crystal; symmetry; theory; result
In3SCl; R3c; r²SCAN+rVV10; "density 4.53 g/cm³; energy above competing phases 272 meV/atom; cohesive energy 2.88 eV/atom"
LaFrO2; I-42d; r²SCAN; volume 27.1 Å³/atom
Rh2RuPrB2; P6222; r²SCAN+rVV10; "density 9.73 g/cm³; energy above competing phases 1 meV/atom; states at Fermi level 0.31 per eV per atom"
MoTe3SeI; P-1; rev-vdW-DF2; magnetic moment 0.00 μB/atom
Ti5AlC3H; R3m; r²SCAN+rVV10; magnetic moment 0.00 μB/atom
B2SO6; I-42d; r²SCAN+rVV10; calculated band gap 7.24 eV
C15 Ir2Ca; Fd-3m; r²SCAN+rVV10; "largest atomic moment 0.23 μB; magnetisation 0.10 T; size of the spin polarisation at Fermi level 4 %; lead of parallel spins over the best other order 4 meV per magnetic atom"
BaAgSb; P63/mmc; r²SCAN+rVV10; magnetic moment 0.00 μB/atom